Calculated properties

## Ga3AlO6 (R3, rhombohedral), temperature: 300, carriers: electrons, doping: 19
r2SCAN meta-GGA results
mobility of electrons at 300 K by AMSET along the second-best axis: 292 cm²/(V s)
share of polar phonons in the pure crystal's scattering of electrons at 300 K: 92 %
rate at which polar phonons scatter electrons in the pure crystal at 300 K: 18.5 per ps
mobility with 10¹⁹ electrons per cm³ at 300 K by AMSET: 171 cm²/(V s)
conductivity with 10¹⁹ electrons per cm³ at 300 K by AMSET: 274 S/cm
peak power factor with electrons at 300 K by AMSET along the best axis: 4.2 μW/(cm K²)

## In3GaO6 (R3, rhombohedral), temperature: 300, carriers: electrons, doping: 19
r2SCAN meta-GGA results
mobility of electrons at 300 K by AMSET along the second-best axis: 395 cm²/(V s)
share of polar phonons in the pure crystal's scattering of electrons at 300 K: 93 %
rate at which polar phonons scatter electrons in the pure crystal at 300 K: 20.1 per ps
mobility with 10¹⁹ electrons per cm³ at 300 K by AMSET: 243 cm²/(V s)
conductivity with 10¹⁹ electrons per cm³ at 300 K by AMSET: 389 S/cm
peak power factor with electrons at 300 K by AMSET along the best axis: 3.7 μW/(cm K²)